First-principles data

r2SCAN+rVV10 run on (-111) facet of monoclinic HfO2 hydroxylated to 2.3 terminal and 2.3 bridging OH sites per nm², band of the O-H stretch of hydrogen-bonded OH bonded to two Hf (the 2nd highest in wavenumber of 3 such; one mode per cell) at the reacting site after the step O-H* + TaCl5 → O-TaCl4* + HCl, 1.3 nm² supercell (remark: such values missed their lab check in r2SCAN+rVV10; the product may have lower forms; rough for a hydrogen-bonded group) finished: Morse-estimated fundamental ν01 = 3069 cm^-1